DFT results

Crystal, Space group, System, Theory, Remark, Result
Cs2 Hf1 Na2 S4, C222, -, r²SCAN, -, atomic volume 34 Å3/atom
Au1 Ge1 Sb1, F-43m, -, PET-OMat-S (machine-learned potential), -, bulk elastic modulus 84 GPa
rhombohedral Al4C3, -, -, SOGGA, -, hole effective mass (harmonic mean over directions) 0.732 m0
Au2 La1 Mg1 Zn2, C2/m, -, HISS, -, electronic density of states near the Fermi level (within about 0.2 eV) 0.489 states/eV per atom
Ru2 V3, P4/mmm, -, DFT-LDA, doubtful: it includes the strain energy of another functional's geometry, formation energy from the elements -0.3 eV per atom
As1 Mo1 P1, Pca21, +2% biaxial strain in the (001) plane, r²SCAN, -, first-shell P bond distance (max.) 2.533 Å; out-of-plane strain normal to (001) -1.304 %
Au1 Cs3 Ge4, Pmmn, -1.2% biaxial strain in the (001) plane, HSE06@PBE, -, computed minimum direct band gap 1.423 eV
C10F8, P21/c, "+2.4% uniaxial strain along [010], other dimensions held", rVV10, doubtful, average electron effective mass 8.04 m0